Calculated properties

Calculations on the CaNi2SiAs (100) surface in I4mm (6.0 Å film) with r2SCAN meta-GGA yield a density of states within about 0.2 eV of the Fermi level of 0.589 states/eV per atom.
With r2SCAN meta-GGA, we obtain for Sc4InSnC2 in P-6m2 a density of states within about 0.2 eV of the Fermi level of 0.319 states/eV per atom.
In experiments on undoped Zn2SiO4 (willemite, R-3), the band gap is 5.4 eV. With MS-B86bl, we obtain for the As_Si defect in wadsleyite-type zinc orthosilicate (1 in 4) a calculated widest gap near the Fermi level of 1.087 eV and a calculated gap between filled and empty levels of 0.000 eV.
With BLYP, we obtain for the neutral Fe_Pt defect in Fe3Pt in Pm-3n (32-atom cell, Fe-rich) (remark: doubtful: it includes the strain energy of another functional's geometry) a defect formation energy of -0.3 eV.
Calculations on Y4RuCu2Zn in R-3m with optB88-vdW yield a density of states within about 0.4 eV of the Fermi level of 0.694 states/eV per atom.
Calculations on the LaTlSeTe (11-20) surface in R3m (6.7 Å film) with HSE12s+SOC (remark: doubtful: it includes the strain energy of another functional's geometry) yield a surface energy of 0.6 J/m².
With GGA-PBEsol, we obtain for CoNiB2 in C2/m an elastic Debye temperature of 723.3 K.
Calculations on the (001) surface of Pd4P in I41/a (5.6 Å film) with r2SCAN meta-GGA yield a surface energy of 1.5 J/m².
Calculations on the Ta_Co defect in L21 TiCo2Al (1 in 16) with MACE-MPA-0 (machine-learned potential) yield a substitution energy of 2.8 eV.
Calculations on Sn substituting for Zr (next to 3 C) in Zr3AlCN in P-3m1 (1 in 18) with HSEsol yield a density of states within about 0.4 eV of the Fermi level of 0.308 states/eV per atom.
Calculations on the UPS (100) surface in P4/nmm (14.8 Å film) with LDA+SOC yield a net moment of 0.3 μB per atom.
With GGA-PBEsol, we obtain for Li4Mg2Sn2SeS7 in P1 a volume of 23 Å³ per atom.
Calculations on the C_N defect (site 3 of 7) in Sc4In3N7 in Imm2 (1 in 14) with MACE-MPA-0 (machine-learned potential) yield a substitution energy of 2.9 eV.
Calculations on Fe2Ni10AsP in I4/mmm with GGA-PBEsol yield a volume of 11 Å³ per atom.
Calculations on La5Pb3Se in P6_3/mcm with r²SCAN+SOC yield a density of states within about 0.4 eV of the Fermi level of 0.682 states/eV per atom.
With r2SCAN meta-GGA, we obtain for Ti4Ir2Ru in P-1 an energy of formation of -0.8 eV per atom.
Calculations on the neutral H_i defect in RbBeF3 in P2_12_12_1 (40-atom cell) with HSE06 hybrid DFT yield a largest shift of a host atom of 0.115 Å.
With vdW-DF2, we obtain for In substituting for Ru in Ca2Ru2O7 in I41/amd (1 in 8) a density of states within about 0.4 eV of the Fermi level of 0.729 states/eV per atom.
Calculations on the neutral V_S defect in Hg3ZnS4 in P-43m (32-atom cell) with GGA-PBEsol yield a calculated widest gap near the Fermi level of 0.949 eV and a calculated gap between filled and empty levels of 0.949 eV.
Calculations on a (100)-oriented film of PdAu4In (about 9 Å thick (on the ordered crystal's own axes), with Cu for the outermost Au) with HSE06 hybrid DFT (remark: doubtful) yield a density of states within about 0.2 eV of the Fermi level of 0.354 states/eV per atom.
Calculations on Nb2Mo3S7Se3 in Cm with r²SCAN+D3(BJ) yield an energy of formation of -1.1 eV per atom.
With HSE06 hybrid DFT, we obtain for the Ba2CaB2S6 (100) surface in C2/m (9.9 Å film) a surface energy of 0.5 J/m².
Calculations on a neutral Pt vacancy (site 2 of 3) in Y2Pt4CuGe3 in P-4m2 (30-atom cell) with r²SCAN+SOC yield a density of states within about 0.4 eV of the Fermi level of 0.493 states/eV per atom.
With HISS, we obtain for PdAuNiSn2 in P3m1 a density of states within about 0.2 eV of the Fermi level of 0.257 states/eV per atom.
Calculations on ScTaN2O in Ima2 with GGA-PBEsol yield a mean electron mass of 0.45 electron masses.
With HSE06 hybrid DFT, we obtain for the neutral V_Au defect (next to 1 Ag and 6 Ba) in Ba6PdAu2Ag in R3 (30-atom cell) a density of states within about 0.4 eV of the Fermi level of 0.601 states/eV per atom.
Calculations on SrCu3 in C2/m with AM05 yield a density of states within about 0.4 eV of the Fermi level of 0.449 states/eV per atom.
Calculations on the Zn_Pd defect in SrRhPdP2 in I-4m2 (1 in 5) with r2SCAN meta-GGA yield a substitution energy of 0.8 eV.
With r2SCAN meta-GGA, we obtain for a neutral As interstitial in Pb2AsI in R3m (28-atom cell, from the pure elements) a defect formation energy of 1.4 eV.
Calculations on a neutral Si-on-Ge antisite in SnGe4SiN8 in I-4 (28-atom cell) with DD-RSH-CAM yield a calculated widest gap near the Fermi level of 3.804 eV and a calculated gap between filled and empty levels of 3.804 eV.
With WC, we obtain for the Ru_Al defect in B2 rhodium aluminide (6.25% Ru) (remark: doubtful) a net spin moment of the cell of 1.302 μB and a largest spin moment on one atom of 0.771 μB.
Calculations on the neutral V_P defect in HfRh6SiP3 in P-6 (33-atom cell, from the pure elements) with HSE06 hybrid DFT (remark: doubtful: it includes the strain energy of another functional's geometry) yield a defect formation energy of 3.5 eV.